DFT results

## zirconium(IV) selenide (Fm3̄m, no. 225)
r2SCAN meta-GGA results
remark: doubtful: it includes the strain energy of another functional's geometry
relative energy vs. the P42/nmc polymorph: 68.96 meV atom⁻¹

## hafnium(IV) sulfide (Pca2₁, no. 29)
PET-OMat-S (machine-learned potential) results
relative energy vs. the P42/nmc polymorph: -120.2 meV atom⁻¹

## anatase (titanium(IV) oxide)
DFT (PBEsol) results
relative energy vs. the P42/nmc polymorph: -115.8 meV atom⁻¹

## ZrS2 (Fm-3m)
AM05 results
remark: doubtful: it includes the strain energy of another functional's geometry
relative energy vs. the P42/nmc polymorph: 55.63 meV atom⁻¹